Simulation summary

formula	space group	system	theory	remark	result
dissociative attachment process e + AlFBr₂ → Br⁻ + AlFBr in the gas phase	-	-	PBE0-D3(BJ)//ωB97X-D3(BJ)	not checked against measurements	thermochemical threshold at 0 K 0.87 eV
dissociation step acacH(ad) → acac(ad) + H(ad) on the Ir(211) facet	-	Hacac: acetylacetone (enol), acac: acetylacetonate	r²SCAN+rVV10//rev-vdW-DF2	the same calculation in rev-vdW-DF2 missed its lab check	E_TS − E_IS, with the adsorbed reactant as initial state 0.74 eV; transition-state energy referenced to the vapor-phase reactant -2.03 eV
isolated neutral C–Cd diatomic system	-	b = 0 trajectory on the lowest electronic state found, as a function of relative translational energy	scalar-relativistic Hartree-Fock	not checked against measurements	minimum interatomic separation R_min in a collision at 1000 eV 0.4178 angstrom; minimum interatomic separation R_min in a collision at 3000 eV 0.2678 angstrom
antipolar Pbca phase of ZrO₂ with 6.25% of the cations replaced by Y, another 3.12% by Ti and 1.56% of the O atoms removed for charge compensation	-	zero stress, one Zr₂₉Y₂TiO₆₃ special quasirandom structure (SQS)	r²SCAN+rVV10	-	average AIM (Bader) charge of Y 2.25 e; average AIM (Bader) charge of Zr 2.69 e; average AIM (Bader) charge of Ti 2.35 e; average AIM (Bader) charge of O -1.34 e
an adlayer of atomic B on Ni(111)	-	0.85 nm² cell	rev-vdW-DF2	not checked against measurements; the surface itself rearranges	average formation energy per adsorbate at a coverage of 7.1 nm⁻², relative to gas-phase BH₃ and H₂ -1.42 eV
CaRh2Ge2	I4/mmm	-	RPBE	not checked against measurements	λ_e-ph 0.215; a-axis transport EPC constant 0.222; transport electron-phonon coupling constant λ_tr along c 0.222; logarithmic mean phonon energy, ω_log 16.0 meV
HfSiO4	I41/amd	N on O's site next to a vacancy of O, charge 0, spin 1/2, about Cs symmetry, nucleus: N with 1 Si at 1.63 Å and 2 Hf at 2.11 Å, part of the defect, 1.63 Å from the atom with the most spin	PBEsol on HSE06 geometries	this charge is never the stable one	isotropic ¹⁴N hfcc 14.2 MHz; nitrogen-14 anisotropic hyperfine parameter (A∥ − a)/2 6.33 MHz; ¹⁴N NQCC 1.10 MHz; atomic spin population (Voronoi partitioning) 0.115 electrons
dissociative electron attachment to gas-phase TaF₂Cl₃ yielding TaFCl₃⁻ + F	-	-	PBE0-D3(BJ)//ωB97X-D3(BJ)	not checked against measurements	thermochemical threshold at 0 K 3.70 eV
hydroxylated α-Al2O3(0001), with 15.3 bridging OH per nm²	-	band of the antisymmetric Si-H stretch of SiH3 bonded to O (2 modes per cell) at the reacting site after the step O-H* + SiH3(NSi2H6) → O-SiH3* + disilazane, 1.4 nm² cell	rev-vdW-DF2	such values missed their lab check in r2SCAN+rVV10; the product may have lower forms	intensity-weighted mean harmonic frequency 2107 cm^-1
4H-silicon carbide	-	N_C–B_C, 4H polytype, charge +1, spin 1/2, on the hexagonal site of C and the quasi-cubic site of C, about C1 symmetry, nucleus: C with 4 Si at 1.88 to 1.93 Å, 3.06 Å from the atom with the most spin	r²SCAN on HSE06 geometries	-	atomic spin population (Voronoi partitioning) 0.092 electrons
dissociation of adsorbed H₂O into adsorbed OH and H on O-covered, Si-terminated tetragonal MoSi₂(112) (14.5 O nm⁻²)	-	slab area 1.24 × 10⁻¹⁴ cm² per cell	r²SCAN+rVV10//rev-vdW-DF2	the same calculation in rev-vdW-DF2 missed its lab check on clean surfaces' barriers; the layer has a lower arrangement that the search missed; the barrier may be too high, as the path starts above the reactants' lowest state; the surface itself rearranges; the layer rearranges into a higher form than its reference, and a lower one may exist; may include a further rebuilding of the surface; any barrier to entering the layer is left out	transition-state energy referenced to the vapor-phase reactant -0.01 eV
InGaZnO4	P2/m	Al on Ga's site next to interstitial O, with its cations ordered, in its lowest form at each charge	HSE06	not checked against measurements	ΔE_f (q = +2, E_F = E_VBM) at a hydrostatic volume change ΔV/V_0 = -1.5% 210 meV; ΔE_f (q = +2, E_F = E_VBM) at a hydrostatic volume change ΔV/V_0 = +1.5% -208 meV; E_form(ε_biax = -2%) − E_form(ε_biax = 0), (001) plane, q = +2, E_F = E_V -103 meV; E_form(ε_biax = +2%) − E_form(ε_biax = 0), (001) plane, q = +2, E_F = E_V 76 meV; formation energy relative to the unstrained crystal at -1% strain under [100] uniaxial stress, charge +2, Fermi energy at the valence band edge 78 meV; formation energy relative to the unstrained crystal at +1% strain under [100] uniaxial stress, charge +2, Fermi energy at the valence band edge -81 meV
SiHMe3 adsorbed on fluorinated monoclinic HfO2(-111), with 18.3 F per nm²	-	coverage 0.76 per nm², intact	r²SCAN+rVV10	the surface is metastable, as it has a lower form; a bond of the surface opens	Bader charge on the adsorbate (net, positive for electron loss) 0.14 e; adsorbate-induced shift of the vacuum level -0.59 eV
homogeneous gas-phase protolytic reaction between NbF₅ and H₂O₂ producing Nb(OOH)F₄ and HF	-	-	r²SCAN-D4//ωB97X-D3(BJ)	the same calculation in ωB97M-V missed its lab check on activation energies	enthalpy barrier at 298 K with respect to the free reactants on the singlet potential energy surface 6.0 kJ/mol
silicon dangling bond back-bonded to three carbon atoms near the interface of SiO₂ with the (11̄00) face of 4H-SiC	-	0.2 Å into the 4H-SiC from interface 1, total charge 0, reaction: Si• + H2 → Si-H + H	HISS	one path at one site in one model; the same calculation in HSE06 missed its lab check	E_IS − E(DB⁰) − E(H₂, gas) 0.02 eV; reaction energy from isolated reactants to isolated products 0.60 eV
rutile-phase SnO₂	-	fully optimized at 0 GPa, P42/mnm space group	PBEsol	not checked against measurements	wavenumber of the lowest-lying optic mode at the Brillouin-zone centre (24-atom cell, no LO–TO splitting) 97 cm^-1; highest long-wavelength optical phonon frequency (24-atom cell, no longitudinal-transverse splitting) 733 cm^-1
gaseous Rh(CO)(CNMe)	-	name: carbonyl(methyl isocyanide)rhodium	ωB97M-V//ωB97X-D3(BJ)	-	energy change of the anion on relaxation from the neutral geometry -0.60 eV
alpha-quartz silica	-	V_Si–V_O, charge +1, spin 1/2, about C1 symmetry, nucleus: O with 2 Si at 1.59 to 1.64 Å, 3.52 Å from the atom with the most spin	DD-PBE0 on HSE06 geometries	this charge is never the stable one	isotropic ¹⁷O hyperfine constant A_iso -5.91 MHz; ¹⁷O anisotropic hfi parameter (A∥ − a)/2 -5.23 MHz; ¹⁷O quadrupolar coupling constant C_Q -5.43 MHz; atomic spin population (Voronoi partitioning) 0.025 electrons
Al(CH₃CH(CH₂)CH₃)(acac)* → Al(acac)* + CH₃CH(CH₂)CH₃* on the Al/Ni-terminated NiAl(110) surface	-	acac: acetylacetonate	r²SCAN+rVV10//rev-vdW-DF2	this method puts whole depositions too far uphill	ΔE_r (each adsorbed species calculated separately) 0.54 eV
(Li, P)-codoped w-AlN with Li on 16.7% and P on 16.7% of cation sites	-	zero stress, one Al₃₂Li₈P₈N₄₈ special quasirandom structure (SQS)	r²SCAN+rVV10	-	static relative permittivity ε_r normal to c at constant strain 10.76; clamped static relative permittivity along the c axis 11.63
bare Ru(0001)	-	C atom (bonded to 2 H and 2 C; one of 2 alike) of intact adsorbed (benzene)(1,3-cyclohexadiene)ruthenium, coverage 0.99 per nm²	r²SCAN ΔSCF on r²SCAN+rVV10 geometries	not checked against measurements; partly dissociated, with a bond stretched by over 18%; at best metastable, as a reacted form is lower	initial-state part of the C 1s shift (relative to C bonded to 2 H and 2 C in gaseous Ru(C6H6)(chd), after adding the adsorbate-free surface's work function) 1.90 eV
SiCl₄(ad) → SiCl₃(ad) + Cl(ad) on Ni/Si-terminated NiSi(111) precovered with 2.6 × 10¹⁴ Si atoms/cm²	-	slab area 1.16 × 10⁻¹⁴ cm² per cell	rev-vdW-DF2	-	Si–Cl distance in the transition state, breaking bond 2.19 angstrom; TS imaginary mode frequency with a frozen slab (absolute value) 36 cm^-1; q_ads(TS), net Bader charge -0.39 e; ZPE correction to E_a,fwd -0.03 eV
amorphous Ga-Zn-O with Ga:Zn = 5:1	-	O atom (bonded to 3 Ga; 2.83 Å from the defect) at an O vacancy holding one H (charge -1; as H on metal; the missing O was bonded to 3 Ga; nearest metals Ga at 1.6 Å, Ga at 1.8 Å, Ga at 2.1 Å, Ga at 3.4 Å and Ga at 3.4 Å)	r²SCAN	such values missed their lab check; a learned potential made the glass; metals trap two of the electrons, and in HSE06 such forms are almost never as stable as charge +1	¹⁷O NMR quadrupolar coupling parameter C_Q 5.16 MHz; asymmetry η_Q of the quadrupole coupling tensor 0.17
hydroxylated monoclinic ZrO₂ (1̄11) surface with a bridging OH density of 4.5 nm⁻²	-	reaction O-H* + Ru(EtCp)2 → O-Ru(EtCp)* + EtCpH (Ru(EtCp)2 = bis(ethylcyclopentadienyl)ruthenium) at a full inhibitor layer of butanal (bound by butanal + H* → C4H9O*; 3.0 per nm²), less one molecule per cell,, 1.33 nm² of surface per supercell	rev-vdW-DF2//r²SCAN+rVV10	not checked against measurements; the separated products may be too high	ΔE_rxn (separated reactants → separated products) 1.53 eV
Si substituting for Ni at the metastable form of the coincidence interface of Si-terminated NiSi2(111) with N-terminated TiN(111)	-	TiN strained -2.8% and -2.8% to fit a 7:12 surface-cell match at 10.9°, antisite density one per 0.88 nm²	r²SCAN	this method missed its lab check; an idealized interface, with no sites tried inside the TiN; the clean interface may be only metastable; the conductor would break within itself first; the fracture surfaces are metastable	negative of the Rice–Wang embrittling potency for an antisite atom on the TiN fracture surface -1.08 eV; areal change in work of separation, antisite atom on the TiN fracture surface -0.20 J m-2
the gas-phase reaction MnCp(CO)2(OH2) → MnCp(CO)2 + H2O	-	-	a collision-limit estimate on ωB97M-V//PBE0-D3(BJ)	not checked against measurements; unsure, as CCSD(T) disagrees; a ground state's spin is unsure	log10 of an upper bound on the high-pressure rate constant in s⁻¹ at 200 °C 12.6
gaseous Si(SiMe3)Cl3	-	name: trichloro(trimethylsilyl)silane	ωB97X-D3(BJ)	-	q_Hirshfeld(central Si) 0.25 e; Hirshfeld charge on the trimethylsilyl ligand 0.11 e; Hirshfeld charge on each Cl atom -0.12 e
Ir(CH₂CHCH₂) on Al/Ir-terminated IrAl(110)	-	-	RPBE//rev-vdW-DF2	the same calculation in rev-vdW-DF2 missed its lab check	formation energy (reference species: Ir(s), CH₄(g), H₂(g)) 3.71 eV
appearance of Br⁺ from gaseous CrO₂Br₂ under electron impact (co-products: CrO₂Br + 2 e⁻)	-	-	r²SCAN-D4//ωB97X-D3(BJ)	not checked against measurements; the double hybrid and the other functionals disagree	thermochemical threshold at 0 K 14.68 eV
HMe-amd adsorbed on Al/Co-terminated CoAl(110)	-	HMe-amd: N,N'-dimethylacetamidine	detailed balance with unit sticking on r²SCAN+rVV10//rev-vdW-DF2	the same calculation in rev-vdW-DF2 missed its lab check on binding energies; the slab's lower magnetic state isn't used	log10 of the thermal desorption rate constant k_des in s⁻¹ at 200 °C -2.3; log10 of the thermal desorption rate constant k_des in s⁻¹ at 300 °C 1.6; log10 of the thermal desorption rate constant k_des in s⁻¹ at 400 °C 4.3
gas-phase dissociative electron attachment e⁻ + InCl3(NCMe) → InCl3⁻ + MeCN	-	NCMe: acetonitrile	ωB97M-V//ωB97X-D3(BJ)	not checked against measurements	thermochemical threshold at 0 K -1.49 eV
amorphous Ga-Zn-O with Ga:Zn = 2:1	-	O atom (bonded to 3 Ga at 1.85 to 1.97 Å), undefected host, quenched structure no. 2	HSE06 on r²SCAN geometries	such values missed their lab check; a learned potential made the glass	¹⁷O NMR quadrupolar coupling parameter C_Q 5.32 MHz